Simulation summary

HfNb2Si2C5 (Cm), V substituting for Nb (site 1 of 2), 1 in 6
functional: optB88-vdW
density of states within about 0.4 eV of the Fermi level: 0.372 states/eV per atom

MoTe8TiW2 (P-6m2), neutral Mo_Te (site 2 of 4), supercell size: 36 atoms, reference: pure elements
functional: MACE-MPA-0 (machine-learned potential)
remark: doubtful: it includes the strain energy of another functional's geometry
defect formation energy: 2.98 eV

HfCoAl5 (P4/mmm)
functional: r2SCAN
lattice constant a: 4.080 Å
lattice constant c: 6.622 Å

UCoP2 (P4/nmm), (100) surface, 3.6 Å film
functional: PBEsol+SOC
surface energy: 1.71 J/m2

CoFe3Mn (Imm2)
functional: PET-OMat-S (machine-learned potential)
volume: 11.0 Å³/atom

AuGaZr (F-43m), (110) facet, 17.6 Å thick film
functional: HISS+SOC
work function: 4.07 eV

In3Ga2P4Sb (R3m), (11-20) surface, 8.2 Å film
functional: LDA
theoretical smallest direct gap: 1.130 eV

C38-type AlGeMn, Sb_Ge, 1/8 substitution
functional: r2SCAN
density of states within about 0.4 eV of the Fermi level: 0.353 states/eV per atom
spin polarisation near the Fermi level: 21.03 %
net spin moment of the cell: 20.23 μB
largest spin moment on one atom: 2.978 μB

AlCaGa3 (I4mm), (100) facet, 6.5 Å thick film
functional: r2SCAN+SOC
remark: doubtful: it includes the strain energy of another functional's geometry
surface energy: 0.79 J/m2

D03 Fe3Ge, Ta_Fe (next to 4 Fe and 4 Ge), 1/24 substitution
functional: r2SCAN
lattice constant a: 5.797 Å
mean distance from the doped site to its 8 nearest neighbours: 2.629 Å
change in volume per atom: 2.369 %

Mg4Zn5Zr (P4/mmm), (110) facet, 6.8 Å thick film
functional: PET-OMat-S (machine-learned potential)
surface energy: 0.80 J/m2

Li3As (P63/mmc), (0001) surface, 7.8 Å film
functional: PBEsol
mean distance to the nearest neighbour: 2.515 Å
distance between the film's outermost nuclei: 6.236 Å
shortest distance between two atoms: 2.509 Å

O6TaTi2 (P42/mnm)
functional: SevenNet-l3i5 (machine-learned potential)
bulk modulus: 210 GPa

ordered Cs0.2Rb0.8Br (I4/mmm), (110) facet, 3.5 Å thick film
functional: HSE06
surface energy: 0.10 J/m2

In3SeF7, sheet
functional: TASK
remark: doubtful
electron affinity: 3.22 eV

Hf3Zn2In (P4/mmm), (110) surface, 8.5 Å film
functional: r2SCAN+rVV10
surface energy: 1.88 J/m2

FeRuTi6, (100) slab, ~11 Å thick ({110} of the parent tetragonal lattice), outermost Fe replaced by Ni
functional: PBEsol
mean distance to the nearest neighbour: 2.564 Å
height between the outermost atoms: 8.386 Å
distance from a replaced site to the nearest atom of the rest of the film: 2.487 Å

As2CoCr (Pmn21), (100) facet, 5.2 Å thick film
functional: r2SCAN+rVV10
work function: 4.57 eV

At6Fr2Th (Fm-3m), Cl_At, 1/24 substitution
functional: HSE06
substitution energy: -0.77 eV

Au4SrZn6 (P-6m2), neutral Zn_Au (8-fold site), cell size N_atoms = 33
functional: r2SCAN
mean outward shift of the defect site's first shell of neighbours: -0.038 Å
largest shift of a host atom: 0.103 Å

Al2C4Ta5W (P-3m1)
functional: OFR2
density of states within about 0.4 eV of the Fermi level: 0.314 states/eV per atom

Ni2Si4Ti3 (C2/m), (001) facet, 13.6 Å thick film
functional: PBEsol
surface energy: 1.75 J/m2

CoNi2Pt (I4/mmm), (100) facet, 5.4 Å thick film
functional: optB88-vdW
remark: doubtful
density of states within about 0.2 eV of the Fermi level: 1.470 states/eV per atom

Co2Ni4Pd (R3m), (11-20) facet, 3.8 Å thick film
functional: PBEsol
net moment: 1.02 μB/atom